{"compound": "reactant complex of the gas-phase oxidative addition RhCp(CO) + PH3 → RhH(PH2)Cp(CO)", "system": "in the singlet electronic state", "method": "ωB97X-D3(BJ)", "P-H distance (bond that the reaction breaks) [Å]": 1.41, "P-H Mayer bond order (bond that the reaction breaks)": 0.93, "Rh-P distance (bond that the reaction forms) [Å]": 2.20, "Rh-P Mayer bond order (bond that the reaction forms)": 0.93, "Rh-H distance (bond that the reaction forms) [Å]": 3.15, "Rh-H Mayer bond order (bond that the reaction forms)": 0.00}